{"formula": "Tl2IrF6", "sg": "I4/mmm", "case": "193Ir Mössbauer spectrum", "xc": "r²SCAN", "Ir isomer shift δ (vs. Ir metal) [mm/s]": -1.56}